First-principles data

YGeSb2 (space group #63) was studied in DFT (r2SCAN), where its magnetic moment equals 0.00 μB per atom. HfNb31Ge15B (space group Cm) was studied in DFT (r2SCAN), where its magnetic moment equals 0.00 μB per atom. Within DFT (r2SCAN), NiCu5Ge2 (space group #123) is found to have a magnetic moment of 0.00 μB per atom. Sr2Be(SO4)(OH)2F2 (space group #5) was studied in hybrid DFT (HSE06), where its magnetic moment equals 0.00 μB per atom. Mg2SbCl (space group #122) was studied in r2SCAN+rVV10, where its magnetic moment equals 0.00 μB per atom. rock-salt magnesia was studied in r2SCAN+U, where its magnetic moment equals 0.00 μB per atom. Within DFT (PBEsol), HfNi2Cu4Ga6 (space group Immm) is found to have a magnetic moment of 0.00 μB per atom. Within DFT (r2SCAN), Zr2Ti5Al13 (space group #123) (remark: the magnetic order is undecided) is found to have a magnetic moment of 0.05 μB per atom. Within DFT (r2SCAN), Sr3CuZn2Si3 (space group Cmcm) is found to have a magnetic moment of 0.00 μB per atom. chalcopyrite Ga0.5Al0.5N was studied in r2SCAN+rVV10, where its magnetic moment equals 0.00 μB per atom. Within DFT (r2SCAN), GeSiHCl (space group P3m1) is found to have a magnetic moment of 0.00 μB per atom. thallous fluoride (space group #221) was studied in DFT (r2SCAN), where its magnetic moment equals 0.00 μB per atom. Within r2SCAN+rVV10, ordered Mg0.5Cd0.5S (space group #123) is found to have a magnetic moment of 0.00 μB per atom. Mg2In3 (space group #65) was studied in r2SCAN+rVV10, where its magnetic moment equals 0.00 μB per atom. Nb3ReAu2 (space group #10) was studied in DFT (r2SCAN), where its magnetic moment equals 0.00 μB per atom. Pt2ZnAl2Si (space group #122) was studied in DFT (PBEsol), where its magnetic moment equals 0.00 μB per atom. Within DFT (r2SCAN), ThSi2N4 (space group #62) is found to have a magnetic moment of 0.00 μB per atom. Within DFT (r2SCAN), YMg2Au (space group #63) is found to have a magnetic moment of 0.00 μB per atom. Within DFT (r2SCAN), YZr3N5 (space group #8) is found to have a magnetic moment of 0.00 μB per atom. Within r2SCAN+rVV10, Li2TlMgSbSe4 (space group #8) is found to have a magnetic moment of 0.00 μB per atom. Within r2SCAN+rVV10, TiSi6(BH4)4F24 (space group #23) is found to have a magnetic moment of 0.00 μB per atom. Within r2SCAN+rVV10, GeSi14C15 (space group #8) is found to have a magnetic moment of 0.00 μB per atom. Within r2SCAN+U, Li6CoAs8O24 (space group #5) is found to have a magnetic moment of 0.00 μB per atom. CsMgScSe2S (space group #11) was studied in r2SCAN+rVV10, where its magnetic moment equals 0.00 μB per atom. Within r2SCAN+rVV10, orthorhombic germanium(II) sulfide (space group #62) is found to have a magnetic moment of 0.00 μB per atom. Within DFT (r2SCAN), TiMnCo (space group Cmcm) is found to have a magnetic moment of 1.06 μB per atom. Ca2Ge3O8 (space group #167) was studied in DFT (r2SCAN), where its magnetic moment equals 0.00 μB per atom. CsSc6Te8 (space group #51) was studied in DFT (r2SCAN), where its magnetic moment equals 0.00 μB per atom. Sr15Ta8MoO24N8 (space group #1) was studied in DFT (r2SCAN) (remark: the magnetic order is undecided), where its magnetic moment equals 0.07 μB per atom. AgIn(SO4)2 (space group #12) was studied in r2SCANh, where its magnetic moment equals 0.00 μB per atom. Within DFT (r2SCAN), CaLu2Hf3N6 (space group #12) is found to have a magnetic moment of 0.00 μB per atom. Within DFT (r2SCAN), Sr4O3F2 (space group #166) is found to have a magnetic moment of 0.00 μB per atom.